Calculated properties

Calculations on a (101) slab of PbYb [#123] (d$_{slab}$ = 13.8 Å) with DFT (PBEsol) yield an electron work function of 3.53 eV.
Calculations on S$_2$Se$_3$TeZr$_3$ [#1] with SOGGA11 (remark: doubtful: it includes the strain energy of another functional's geometry) yield a Zr$_3$S$_2$Se$_4$–Zr$_3$S$_2$Te$_4$ mixing energy (R3 endmembers as reference) of -2.175 meV per atom.
Calculations on a neutral gallium-site vacancy (V$_\text{Ga}$) (site 4 of 6) in Ga$_6$InSb$_7$ [#8] (42-atom supercell, elemental reference states) with DFT (PBEsol) (remark: doubtful: it relaxed to a cell whose proportions differ from the given one's by over 8%) yield a formation energy E$_f$ of 1.96 eV.
Calculations on a (110) slab of Ga$_5$SnTi$_4$ [#83] (d$_{slab}$ = 4.5 Å) with hybrid DFT (HSE06) yield a calculated band gap E$_g$ of 0.00 eV.